Calculated properties

When the wet-etch step in which aqueous H₂O₂ breaks the Sn-O bond of the SnO cluster model Sn(OH)-OSnOH while keeping its own O-O bond (3 additional explicit waters, etchant concentration 1 mol/L, via initial coordination of the entering group to the metal) is calculated with LC-ωPBE-D3(BJ)/SMD//B3LYP-D4 (remark: this method missed its lab check; the change with temperature is unreliable; the metal has fewer neighbors than in many solids, so may react far more easily than its film; the metal may hold too few waters; ωB97M-V's barriers on metals are below measured ones; forms with a further bridge, which can be much lower, were left out), the log10 of the Eyring rate constant per bond (s⁻¹) at 80 °C and 1 M etchant is 7.1.
When amorphous indium zinc oxide (In:Zn = 1:1 in atomic ratio) with interstitial hydrogen (162-atom model no. 5) is calculated with DD-PBE0 + transition-state theory with r2SCAN prefactors (remark: a learned potential made the glass; the activation energy is too high, to judge by measurements), the common logarithm of the pre-exponential diffusion constant D₀ in cm² s⁻¹, charge state +1, 100 to 400 °C is -0.7.
We ran rev-vdW-DF2 on an ordered monolayer of the amine C18H39N (R-NH2 → RNH2*, R = octadecyl) on bare RuAl(110) surface (areal density 3.19 nm⁻², 2-molecule supercell) (remark: r2SCAN+rVV10's magnetism here may be an artefact) and found that its number of gauche defects in the chains is 0 per cell, its mean count of surface attachment bonds is 1 per molecule and its mean molecule–substrate nitrogen–ruthenium bond distance is 2.25 Å.
We ran RPBE on r2SCAN geometries on Ti diffusing by the vacancy mechanism in cubic AlOs (Pm-3m) (starting pair Ti_Os–V_Os, lowest pair with Ti at Al's site, elemental or spontaneous-vacancy rich limits, no competing compounds) (remark: the same calculation in r2SCAN missed its lab check; an upper bound; diffusion in real samples may be far faster) and found that its Os-rich activation energy for diffusion via equilibrium vacancies is 3.80 eV and its Al-rich activation energy for diffusion via equilibrium vacancies is 3.08 eV.
When a (100)-oriented surface of orthorhombic NiSi (Pnma) (MnP-type structure, axes b < a < c, 15.3 Å slab, with a stepped cut in a cell of 6.49 × 6.49 Å at 118°, on one of the slab's two faces, for the Si atom 0.41 Å below the outermost atom) is calculated with DFT-r2SCAN (remark: may depend on the slab's thickness), the QTAIM atomic charge is 0.19 e and the shortest Si-Ni interatomic distance is 2.223 Å.
When the reaction Pt(CH3)2(CO)2* → Pt(CH3)2(CO)* + CO* on Si-terminated PtSi(011) (axes b < a < c) precovered with 5.7 I per nm² (1.58 nm² cell) is calculated with harmonic transition-state theory on rev-vdW-DF2 (remark: this method missed its lab check on clean surfaces' barriers; the surface itself rearranges; the barrier may be too high, as the path starts above the reactants' lowest state; no saddle was found on the path; may be too fast, as any rise to the separated fragments isn't counted), the lg(k_fwd/s⁻¹) at 200 °C is 4.9, the lg(k_fwd/s⁻¹) at 300 °C is 6.7 and the lg(k_fwd/s⁻¹) at 400 °C is 8.0.
We ran harmonic transition-state theory on RPBE//rev-vdW-DF2 on the elementary step AlH₂(acac)* → AlH₂* + acac* over the Ir(111) slab (acac: acetylacetonate) (remark: the barrier may be far too high, as the path may not begin at the reactant's lowest pose) and found that its log10 of the reaction probability per incident gas molecule at 300 °C is -12.6.
We ran r2SCAN ΔSCF on r2SCAN+rVV10 geometries on a B atom (bonded to 3 Cl, and to O of the surface) of intact adsorbed BCl3 on monoclinic HfO₂(001) after amination, with bridge-bonded NH₂ at 3.8 nm⁻² and bridge-bonded OH at 3.8 nm⁻² (adsorbate coverage of 0.95 per nm²) (remark: not checked against measurements; the surface is metastable, as it has a lower form) and found that its B 1s binding energy shift relative to B bonded to 3 Cl in gas-phase BCl₃ is -2.69 eV, its B 1s BE shift, initial-state part (reference: B bonded to 3 Cl in gas-phase BCl₃) is -1.29 eV and its electronic relaxation part of the boron 1s XPS shift, referenced to B attached to 3 Cl in BCl₃ vapour is -1.40 eV.